AlAuSe2 (space group Ibam), at 300 K; r2SCAN+rVV10; κ_L 3.8 W/mK; isotopically pure κ_ph 3.9 W/mK; phonon thermal conductivity for a grain size of 100 nm 2.6 W/mK; phonon thermal diffusivity 2.4 mm²/s; volumetric specific heat at constant volume 1.59 MJ/(m³ K); heat-capacity-weighted mean anharmonic linewidth relative to frequency (%) 1.9
YSc2In3Se6 (space group C2/m); r2SCAN + spin-orbit coupling (remark: The undoped crystal's own electrons and holes change the coefficient by 10 μV/K or more up to 10¹⁸ per cm³ at 600 K and up to 10¹⁹ at 900 K, and the second set's often at heavier doping and lower temperature too. Those values hang on the gap, and on giving electrons and holes the same relaxation time. r2SCAN usually makes a gap too narrow); thermopower S at 300 K (undoped, direction of third-highest electrical conductivity) 132 μV K⁻¹; thermopower S at 600 K (undoped, direction of third-highest electrical conductivity) 49 μV K⁻¹; thermopower S at 900 K (undoped, direction of third-highest electrical conductivity) 40 μV K⁻¹
CaO6Sn2Sr (space group Pmc21); r²SCAN; average on-site force constant of Sr 138 N/m; average on-site force constant of Ca 106 N/m; average on-site force constant of Sn 424 N/m; average on-site force constant of O 187 N/m
C5Ti8 (space group R-3m), at 300 K; r²SCAN (remark: metallic, and in good metals electrons carry most of the heat; the lattice part leaves out scattering by electrons, so may be too high); κ_e (Wiedemann–Franz, 300 K) 17 W/mK; lattice thermal conductivity along the a axis 48 W/mK; κ_L,b 48 W/mK; lattice thermal conductivity κ_l in the c direction 29 W/mK
Ca3FeN3 (space group P63/m); r²SCAN; Ca RMS displacement per axis at 298 K 0.083 Å; Fe RMS displacement per axis at 298 K 0.070 Å; N RMS displacement per axis at 298 K 0.086 Å
Bi3LaS6 (space group P21/m); r2SCAN+rVV10; vibrational free energy at 50 K 28 meV/atom; vibrational free energy at 100 K 23 meV/atom; vibrational free energy at 200 K 0.0 meV/atom; vibrational free energy at 298 K -33 meV/atom; vibrational free energy at 600 K -178 meV/atom; vibrational free energy at 1000 K -430 meV/atom
CrB-type AlHf (space group Cmcm); r²SCAN; Hf RMS displacement per axis at 298 K 0.068 Å; Al RMS displacement per axis at 298 K 0.078 Å
MgNi2Sb2Ti (space group I-42d), electron transport; r2SCAN + spin-orbit coupling (remark: The undoped crystal's own electrons and holes change the coefficient by 10 μV/K or more up to 10¹⁹ per cm³ at 600 K and up to 10²⁰ at 900 K, and the second set's often at heavier doping and lower temperature too. Those values, of which some even have their sign reversed, hang on the gap, and on giving electrons and holes the same relaxation time. HSE06 gives these bands a gap of 0.54 eV); Seebeck coefficient at 900 K and a carrier concentration of 1e+18 cm⁻³ 73 μV K⁻¹; Seebeck coefficient at 900 K and a carrier concentration of 1e+19 cm⁻³ -14 μV K⁻¹; Seebeck coefficient at 900 K and a carrier concentration of 1e+20 cm⁻³ -300 μV K⁻¹; Seebeck coefficient at 900 K and a carrier concentration of 1e+21 cm⁻³ -169 μV K⁻¹
Ag3S4Ta (space group P-43m), at 300 K; r2SCAN+rVV10; median phonon mean free path for heat conduction 60 nm; median group velocity of heat-carrying phonons 1.6 km/s; thermal-conductivity-weighted median phonon lifetime 37 ps
rubidium hexafluoronickelate(IV) (space group Fm-3m), at 300 K; r2SCAN+U; median phonon mean free path for heat conduction 8.2 nm; median group velocity of heat-carrying phonons 1.6 km/s; thermal-conductivity-weighted median phonon lifetime 4.8 ps
Cl3O6Pr3W (space group P63/m), at 300 K; r²SCAN; phonon thermal conductivity in the a direction inside one 100 nm grain 1.6 W/mK; grain-interior phonon thermal conductivity parallel to b at 100 nm grain size 1.6 W/mK; intragranular κ_lat along the c axis (grain size 100 nm) 4.0 W/mK
MoSSe3W (space group P3m1), at 600 K; r2SCAN+rVV10; 100 × F_cubic/F_harmonic at classical thermal displacements 17; percentage contribution of four-phonon processes to the scattering of heat-carrying phonons 5; wave-like tunneling share of κ_L in percent 0.00
magnesium orthogermanate (space group Imma), at 300 K; r²SCAN; lattice thermal conductivity along the a axis 18 W/mK; κ_L,b 23 W/mK; lattice thermal conductivity κ_l in the c direction 20 W/mK
BiIn2Te4 (space group P4/nnc); r2SCAN + spin-orbit coupling (remark: The undoped crystal's own electrons and holes change the coefficient by 10 μV/K or more up to 10¹⁸ per cm³ at 900 K, and the second set's often at heavier doping and lower temperature too. Those values hang on the gap, and on giving electrons and holes the same relaxation time. r2SCAN usually makes a gap too narrow. HSE06 gives these bands a gap of 1.17 eV); Seebeck coefficient S_a of the undoped material at 600 K 681 μV K⁻¹; Seebeck coefficient S_a of the undoped material at 900 K 466 μV K⁻¹; c-axis Seebeck coefficient α_c (undoped, T = 600 K) 331 μV K⁻¹; c-axis Seebeck coefficient α_c (undoped, T = 900 K) 198 μV K⁻¹
cubic perovskite strontium hafnium oxide, holes in the valence band; r2SCAN + spin-orbit coupling; Seebeck coefficient at 600 K and a carrier concentration of 1e+18 cm⁻³ 821 μV K⁻¹; Seebeck coefficient at 600 K and a carrier concentration of 1e+19 cm⁻³ 623 μV K⁻¹; Seebeck coefficient at 600 K and a carrier concentration of 1e+20 cm⁻³ 425 μV K⁻¹; Seebeck coefficient at 600 K and a carrier concentration of 1e+21 cm⁻³ 232 μV K⁻¹
Rb2Co3S4 (space group Ibam); r²SCAN; specific heat capacity at constant volume c_V (T = 298 K) 0.437 kJ/(kg K)